Within r2SCAN+rVV10, the reaction O-H* + MoOF4 → O-MoF4(OH)* on hydroxylated m-ZrO2(-111) with 4.5 bridging OH/nm² (1.33 nm² cell) (remark: other bonds change too) is found to have a transition-state Bader charge of the reacting H atom of 0.62 e and a transition-state Bader charge of the reacting Mo atom of 2.95 e.

Within DD-RSH-CAM, an interstitial Ag atom in aluminum nitride (AlN) (remark: a lower state may be missing; less sure for a partly filled d or f shell; a charge may not be stable; this method missed its lab check) is found to have a (+3/+2) CTL above the VBM of 0.23 eV, a (+3/+2) CTL below the CBM of 6.17 eV, a (+1/0) CTL above the VBM of 5.63 eV, a (+1/0) CTL below the CBM of 0.76 eV, a (0/-1) CTL above the VBM of 5.67 eV and a (0/-1) CTL below the CBM of 0.72 eV.

Within RPBE at r2SCAN's lattice, N incorporated on the O sublattice in monoclinic hafnium zirconium oxide (HfZrO4) (space group Pc) (polar orthorhombic phase, Hf and Zr in alternate (001) planes, charge +1, at a 3-fold site of O, C1 symmetry, local vibrational mode: the only one) (remark: its lab check passed, but had no case like this; may lie within the host's longitudinal optical band) is found to have a mode frequency (harmonic) of 779 cm-1.

Within r2SCAN+rVV10, aminated monoclinic HfO2(001), with 3.8 bridging NH2 and 3.8 bridging OH per nm², after replacing 3.8 NH2 per nm² by F (1.05 nm² cell) (remark: the starting surface has a lower form) is found to have an avg. Bader partial charge prior to modification, surface Hf binding 1 added F of 2.68 e, a ⟨q_Bader⟩ after modification, surface Hf coordinated by 1 added F of 2.72 e, a mean d(Hf–O) of intact back bonds, pre-modification, surface Hf receiving 1 added F of 2.124 Å and a mean bond distance from surface Hf carrying 1 added F to its back-bonded O neighbors, intact bonds, after modification of 2.121 Å.

Within r2SCAN+rVV10, a top Zn atom (originally bonded to 3 O) carrying 2 acnac (the surface has 2 H on its O atoms; acnac = 4-iminopent-2-en-2-olate) on pristine wurtzite ZnO(10-10) (1.34 nm² cell) (remark: a state may be metastable; crowded by its periodic images) is found to have a Bader charge of the Zn atom of 1.31 e, a total net charge on the ligands (Bader) of -1.17 e, an outward displacement of the Zn atom of 2.18 Å, a shortest Zn-surface bond distance, d_min of 1.96 Å and a number of bonds still linking the Zn atom to the surface of 1.

Within RPBE//r2SCAN+rVV10, the removal of one surface atom as Ge(g) on Ge(100) slab with O surface coverage of 18.8 atoms per square nanometre, built from the bare p(2×2) surface with buckled dimers (1.28 nm² cell) (remark: not checked against measurements; a rebuilt layer, which a real surface needn't reach; an upper bound) is found to have a removal energy at the easiest site found, with any ligands taken from the surface of 3.92 eV.

the exchange reaction ScCl3(g) + BH3(g) → ScHCl2(g) + BH2Cl(g) was studied in PBE0-D3(BJ)//ωB97X-D3(BJ) (remark: not checked against measurements), where its enthalpy of reaction at 298 K equals 119.2 kJ/mol.

The reaction C3H9Si* + H2O → C3H10OSi + H* at a full inhibitor layer of (dimethylamino)trimethylsilane (bound by SiMe3(NMe2) → SiC3H9* + C2H6N*; 1.3 per nm²) on clean C54-TiSi2(001) surface (1.57 nm² cell) was studied in RPBE//r2SCAN+rVV10 (remark: r2SCAN+rVV10 missed its lab check on layers' densities and losses; the slab has a lower form), where its ΔE, separated reactants → separated products equals -1.08 eV.